Task: estimate the PBE result for rhombohedral EuZnS2 (#166) (remark: doubtful).
Answer: density of states within about 0.2 eV of the Fermi level 0.336 states/eV per atom and spin polarisation near the Fermi level 95.06 %

Q: What does PBE give for orthorhombic WCrGe2Si2 (#38) (+3% (001) biaxial strain) (remark: doubtful)?
A: The density of states within about 0.2 eV of the Fermi level is 0.182 states/eV per atom.

Task: estimate the SCAN result for layered perovskite Sr2MoO4.
Answer: density of states within about 0.2 eV of the Fermi level 0.330 states/eV per atom

Task: estimate the PBEsol result for Fe (Fm-3m) (remark: doubtful).
Answer: density of states within about 0.2 eV of the Fermi level 1.630 states/eV per atom, mean Fermi velocity 3.738 10⁵ m/s, shear modulus (Hill average) 189.2 GPa, Young's modulus (Hill average) 474.1 GPa, elastic constant C11 471.0 GPa and elastic constant C12 243.4 GPa
In experiments on Fe (Im-3m), the shear modulus is 80.26 GPa (298 K, 99.9% Fe). In experiments on Fe (α, Im-3m), the Young's modulus is 200 GPa.

Task: estimate the PBE result for trigonal Cd4As2S (#156) (-2% (0001) biaxial strain).
Answer: density of states within about 0.2 eV of the Fermi level 0.091 states/eV per atom, energy relative to the unstrained cell 6.913 meV/atom and mean in-plane stress, positive in tension -1.904 GPa

Q: What does PBE give for Hf3Nb4 (Fmm2)?
A: The density of states within about 0.2 eV of the Fermi level is 1.532 states/eV per atom.

Task: estimate the PBE result for ZrN (P63/mmc).
Answer: density of states within about 0.2 eV of the Fermi level 0.345 states/eV per atom

Q: What does LDA give for hexagonal Pd2CuIn (#187) (pressure: 4 GPa)?
A: The density of states within about 0.2 eV of the Fermi level is 0.505 states/eV per atom.

Task: estimate the PBE result for monoclinic CoNiB2 (#11) (-1.6% strain applied along the [001] axis) (remark: doubtful: the average over energy may be far from the value at the Fermi level itself, and can even change the other way).
Answer: density of states within about 0.2 eV of the Fermi level 0.459 states/eV per atom

Q: What does LDA give for hexagonal V3Pb (#194)?
A: The density of states within about 0.2 eV of the Fermi level is 1.410 states/eV per atom.

Task: estimate the LAK result for tetragonal SnCuO2 (#99) (pressure: 3 GPa).
Answer: density of states within about 0.2 eV of the Fermi level 0.412 states/eV per atom and mean Fermi velocity 3.772 10⁵ m/s

Q: What does PBEsol give for rhombohedral AgAl (#166)?
A: The density of states within about 0.2 eV of the Fermi level is 0.327 states/eV per atom.

Task: estimate the LDA result for monoclinic MoReS4 (#6) ([100] axis strained by +1%, remaining dimensions unchanged).
Answer: density of states within about 0.2 eV of the Fermi level 0.522 states/eV per atom

Q: What does PBE give for tetragonal Pb2HfRuO6 (#123) (pressure: 5 GPa)?
A: The density of states within about 0.2 eV of the Fermi level is 0.324 states/eV per atom and the spin polarisation near the Fermi level is -9.90 %.

Task: estimate the AM05 result for trigonal AgIn (#164) (+3% (0001) biaxial strain) (remark: doubtful: the k-mesh, or the interpolation on it, may be too coarse).
Answer: density of states within about 0.2 eV of the Fermi level 0.362 states/eV per atom and mean Fermi velocity 9.503 10⁵ m/s

Task: estimate the PBE result for δ1-molybdenum mononitride (+3% (0001) biaxial strain, out-of-plane dimension fixed).
Answer: density of states within about 0.2 eV of the Fermi level 0.614 states/eV per atom, mean Fermi velocity 5.617 10⁵ m/s, energy relative to the unstrained cell 40.81 meV/atom and mean in-plane stress, positive in tension 19.63 GPa

Q: What does PBE give for hexagonal PtPb (#194) (+0.5% (10-10) biaxial strain)?
A: The density of states within about 0.2 eV of the Fermi level is 0.525 states/eV per atom, the mean Fermi velocity is 7.424 10⁵ m/s, the energy relative to the unstrained cell is 0.473 meV/atom and the mean in-plane stress, positive in tension is 0.644 GPa.

Task: estimate the PW91 result for cubic magnesium stannide (#225) (same cell size and shape as Mg2Pb).
Answer: density of states within about 0.2 eV of the Fermi level 0.092 states/eV per atom

Q: What does PBE give for cubic cuprous oxide (#225)?
A: The density of states within about 0.2 eV of the Fermi level is 0.920 states/eV per atom and the mean Fermi velocity is 1.213 10⁵ m/s.

Task: estimate the PBE result for AlB2-type titanium diboride (shear strain of +3.38% between the [0001] and [1-100] directions).
Answer: density of states within about 0.2 eV of the Fermi level 0.130 states/eV per atom, energy relative to the unstrained cell 7.862 meV/atom and shear stress 8.726 GPa

Task: estimate the PBEsol result for orthorhombic Sn2Si3 (#44) (same cell size and shape as Ge2Si3).
Answer: density of states within about 0.2 eV of the Fermi level 0.106 states/eV per atom

Task: estimate the PBE result for C15 ZrW2 (-1.2% (001) biaxial strain).
Answer: density of states within about 0.2 eV of the Fermi level 0.466 states/eV per atom, energy relative to the unstrained cell 5.368 meV/atom and mean in-plane stress, positive in tension -3.850 GPa

Q: What does PBEsol give for hexagonal Cr6BSnSi (#174)?
A: The density of states within about 0.2 eV of the Fermi level is 0.892 states/eV per atom.

Task: estimate the r2SCAN+rVV10 result for SbNbAs2Cl2 (P3m1).
Answer: density of states within about 0.2 eV of the Fermi level 0.651 states/eV per atom

Task: estimate the optB88-vdW result for rhombohedral silver indium selenide (#166) (+0.8% strain applied along the [1-100] axis).
Answer: density of states within about 0.2 eV of the Fermi level 0.379 states/eV per atom, mean Fermi velocity 4.164 10⁵ m/s, energy relative to the unstrained cell 0.250 meV/atom and uniaxial stress, positive in tension 0.530 GPa

Task: estimate the PBE result for tetragonal CoFePd3Ni3 (#115).
Answer: density of states within about 0.2 eV of the Fermi level 1.193 states/eV per atom, spin polarisation near the Fermi level -74.15 % and largest spin moment on one atom 3.017 μB

Q: What does PBE give for tetragonal CaTa2Pb2 (#129)?
A: The density of states within about 0.2 eV of the Fermi level is 1.387 states/eV per atom.

Q: What does vdW-DF-C09 give for CuGeO2 (P4/nmm)?
A: The density of states within about 0.2 eV of the Fermi level is 0.311 states/eV per atom.

Q: What does PBE give for rhombohedral Eu2SeTe (#166) (-1.6% (0001) biaxial strain) (remark: doubtful)?
A: The density of states within about 0.2 eV of the Fermi level is 0.650 states/eV per atom and the spin polarisation near the Fermi level is 85.16 %.

Q: What does PBEsol give for tetragonal Na4MnN2S (#123)?
A: The density of states within about 0.2 eV of the Fermi level is 0.225 states/eV per atom.

Q: What does PW91 give for hexagonal MnMoCS (#187)?
A: The density of states within about 0.2 eV of the Fermi level is 0.844 states/eV per atom, the spin polarisation near the Fermi level is 6.64 % and the largest spin moment on one atom is 2.239 μB.

Task: estimate the TPSS result for Ir2Ni2SiGe3 (Pm) (at 12 GPa) (remark: doubtful: the k-mesh, or the interpolation on it, may be too coarse).
Answer: density of states within about 0.2 eV of the Fermi level 0.340 states/eV per atom